DFT results

Within DFT-r2SCAN, Zn_Ag in chalcopyrite silver aluminum ditelluride (1/8 substitution) is found to have a unit-cell parameter a of 6.397 Å, a length of lattice vector c of 12.03 Å, an average distance from the dopant site to its 4 nearest neighbors of 2.713 Å and a relative variation of the volume per atom of 0.132 %.
BaAgSF (#129) was studied in DFT-HSE06, where its unit-cell parameter a equals 4.256 Å, its length of lattice vector c equals 9.377 Å, its D_calc equals 5.793 g/cm3, its mean nearest-neighbor separation equals 2.661 Å and its separation of the closest pair of atoms equals 2.635 Å.
Within DFT-r2SCAN, Sb substituting for N (site 6 of 8) in YScN2 (Pmm2) (1 in 16) is found to have a unit-cell parameter a of 4.800 Å, a b lattice parameter of 4.941 Å, a length of lattice vector c of 9.567 Å, an average distance from the dopant site to its 6 nearest neighbors of 2.633 Å and a relative variation of the volume per atom of 8.024 %.
Si_As in Sc₂AsO (#166) (1/7 substitution) was studied in DFT-r2SCAN, where its unit-cell parameter a equals 3.510 Å, its length of lattice vector c equals 17.34 Å, its average distance from the dopant site to its 6 nearest neighbors equals 2.585 Å and its relative variation of the volume per atom equals 0.038 %.
In₇AlAs₅Sb₃ (#6) was studied in DFT-r2SCAN, where its unit-cell parameter a equals 7.635 Å, its b lattice parameter equals 4.405 Å and its length of lattice vector c equals 14.57 Å.
Within r2SCAN+rVV10, BiCrS₃ (#2) is found to have a unit-cell parameter a of 3.684 Å, a b lattice parameter of 6.625 Å and a length of lattice vector c of 8.976 Å.
Within DFT-PBEsol, MnAl₆Si₂ (#189) is found to have a unit-cell parameter a of 6.808 Å, a length of lattice vector c of 3.392 Å, a D_calc of 3.329 g/cm3, a mean nearest-neighbor separation of 2.499 Å and a separation of the closest pair of atoms of 2.446 Å.
Ag substituting for Pd in MnFe5PtPd (Amm2) (1 in 4) was studied in DFT-r2SCAN, where its unit-cell parameter a equals 3.027 Å, its b lattice parameter equals 8.436 Å, its length of lattice vector c equals 8.339 Å, its average distance from the dopant site to its 14 nearest neighbors equals 2.769 Å and its relative variation of the volume per atom equals 0.502 %.